First-principles data

compound  space group  functional  result
Au1 Si3 Y1  P2/m, #10  r2SCAN  Bader partial charge averaged over Y sites 1.72 e; Bader partial charge averaged over Au sites -1.38 e; Bader partial charge averaged over Si sites -0.11 e
eta-AuSn4  Ccce  r2SCAN  Bader partial charge averaged over Au sites -1.00 e; Bader partial charge averaged over Sn sites 0.25 e
Ir2 Ni3 Rh1  Fddd, #70  r2SCAN  Bader partial charge averaged over Ni sites 0.22 e; Bader partial charge averaged over Rh sites -0.07 e; Bader partial charge averaged over Ir sites -0.29 e
Ni1 Rb2 Se4 Ta1  Fddd, #70  r²SCAN+rVV10  Bader partial charge averaged over Rb sites 0.82 e; Bader partial charge averaged over Ni sites 0.33 e; Bader partial charge averaged over Ta sites 1.73 e; Bader partial charge averaged over Se sites -0.93 e
Sc6HfZr5  C2/m  r2SCAN  Bader partial charge averaged over Sc sites 0.96 e; Bader partial charge averaged over Hf sites -1.55 e; Bader partial charge averaged over Zr sites -0.85 e
CaPbZnCl6  P-31c  r²SCAN+rVV10  Bader partial charge averaged over Ca sites 1.60 e; Bader partial charge averaged over Pb sites 1.38 e; Bader partial charge averaged over Zn sites 1.24 e; Bader partial charge averaged over Cl sites -0.70 e
C10H15NO2S  P2_1, #4  r²SCAN+rVV10  Bader partial charge averaged over C sites 0.05 e; Bader partial charge averaged over H sites 0.04 e; Bader partial charge averaged over O sites -1.38 e; Bader partial charge averaged over N sites -1.36 e; Bader partial charge averaged over S sites 2.96 e
La2 Mg1 Ni16  R3m, #160  r2SCAN  Bader partial charge averaged over La sites 1.46 e; Bader partial charge averaged over Mg sites 1.59 e; Bader partial charge averaged over Ni sites -0.28 e
ZnCr2(PO4)2  C2/c  r²SCAN+U  Bader partial charge averaged over Zn sites 1.43 e; Bader partial charge averaged over Cr sites 1.53 e; Bader partial charge averaged over P sites 3.87 e; Bader partial charge averaged over O sites -1.53 e
Ag2 Ga3 Zn1  Pmm2, #25  r2SCAN  Bader partial charge averaged over Ag sites -0.14 e; Bader partial charge averaged over Zn sites 0.13 e; Bader partial charge averaged over Ga sites 0.05 e
Ce1 O4 Sr1 V1  I4mm, #107  r²SCAN+U  Bader partial charge averaged over Sr sites 1.58 e; Bader partial charge averaged over Ce sites 2.07 e; Bader partial charge averaged over V sites 1.92 e; Bader partial charge averaged over O sites -1.39 e
Ti3P-type Nb3Si  P4_2/n, #86  r2SCAN  Bader partial charge averaged over Nb sites 0.51 e; Bader partial charge averaged over Si sites -1.52 e
Ag1 Al3 Pt4 Y2  P-4m2, #115  r2SCAN  Bader partial charge averaged over Y sites 1.84 e; Bader partial charge averaged over Pt sites -2.17 e; Bader partial charge averaged over Ag sites -0.38 e; Bader partial charge averaged over Al sites 1.79 e
Ba1 Ca1 F7 Ti1  P2_1/c, #14  r²SCAN+U  Bader partial charge averaged over Ba sites 1.76 e; Bader partial charge averaged over Ca sites 1.69 e; Bader partial charge averaged over Ti sites 2.19 e; Bader partial charge averaged over F sites -0.81 e
F6 Hg1 Ir1 Tl1  P-31c, #163  r2SCAN  Bader partial charge averaged over Tl sites 0.95 e; Bader partial charge averaged over Hg sites 1.21 e; Bader partial charge averaged over Ir sites 1.80 e; Bader partial charge averaged over F sites -0.66 e
I6 K1 Rb2 V1  R-3, #148  r²SCAN+U+rVV10  Bader partial charge averaged over Rb sites 0.85 e; Bader partial charge averaged over K sites 0.81 e; Bader partial charge averaged over V sites 1.48 e; Bader partial charge averaged over I sites -0.67 e